Calculated properties

Calculations on MgMnAl2O6 (R3) with DFT (r2SCAN) yield a largest site-resolved magnetic moment of 2.49 μB, a magnetization of 0.39 T and an energy by which FM order is favored over the best competing order of 2 meV per magnetic atom.
With DFT (r2SCAN), we obtain for cubic Co$_{7}$Ge (Im$\bar{3}$m, #229) a largest site-resolved magnetic moment of 2.10 μB, a magnetization of 1.67 T, an absolute spin polarisation at the Fermi level of 58 % and an energy by which FM order is favored over the best competing order of 123 meV per magnetic atom.
Calculations on triclinic Y$_{2}$Mn$_{3}$N$_{4}$ (P$\bar{1}$, #2) with DFT (r2SCAN) yield a largest site-resolved magnetic moment of 3.20 μB and a magnetization of 0.00 T.
Calculations on Sc2Mn3Rh (R-3m) with DFT (r2SCAN) yield a largest site-resolved magnetic moment of 3.47 μB, a magnetization of 0.27 T, an absolute spin polarisation at the Fermi level of 6 % and an energy by which FM order is favored over the best competing order of -195 meV per magnetic atom.
Calculations on monoclinic MnNbO$_{4}$ (P2$_{1}$/c, #14) with DFT (r2SCAN) yield a largest site-resolved magnetic moment of 3.17 μB, a magnetization of 0.00 T and an energy by which FM order is favored over the best competing order of -27.3 meV per magnetic atom.
Calculations on rhombohedral NaMoTe$_{2}$ (R$\bar{3}$m, #166) with DFT (r2SCAN) yield a largest site-resolved magnetic moment of 2.28 μB, a magnetization of 0.00 T and an energy by which FM order is favored over the best competing order of -15.1 meV per magnetic atom.
With DFT (r2SCAN), we obtain for MnCl2 (I-42d) a largest site-resolved magnetic moment of 4.24 μB, a magnetization of 0.00 T and an energy by which FM order is favored over the best competing order of -79 meV per magnetic atom.
With r2SCAN+rVV10, we obtain for CrOF (I4/m) a largest site-resolved magnetic moment of 2.38 μB, a magnetization of 0.93 T and an energy by which FM order is favored over the best competing order of 3 meV per magnetic atom.
With DFT (r2SCAN), we obtain for monoclinic manganese(II) oxide (MnO) (P2$_{1}$/c, #14) a largest site-resolved magnetic moment of 3.85 μB, a magnetization of 0.00 T and an energy by which FM order is favored over the best competing order of -246 meV per magnetic atom. When MnO (Fm-3m) is measured, the ordered moment is 5 μB (for Mn, neutron diffraction).
Calculations on tetragonal NaLaVO$_{4}$ (P4/nmm, #129) with r2SCAN+rVV10 yield a largest site-resolved magnetic moment of 0.66 μB, a magnetization of 0.00 T and an energy by which FM order is favored over the best competing order of -70 meV per magnetic atom.
With DFT (r2SCAN), we obtain for tetragonal FeCo$_{2}$ (I4/mmm, #139) a largest site-resolved magnetic moment of 2.99 μB, a magnetization of 2.26 T, an absolute spin polarisation at the Fermi level of 58 % and an energy by which FM order is favored over the best competing order of 239 meV per magnetic atom.
With DFT-PBE, we obtain for tetragonal GdRh$_{2}$SiB (I4mm, #107) a largest site-resolved magnetic moment of 6.94 μB, a magnetization of 0.00 T, an absolute spin polarisation at the Fermi level of 0.0 % and an energy by which FM order is favored over the best competing order of -7 meV per magnetic atom.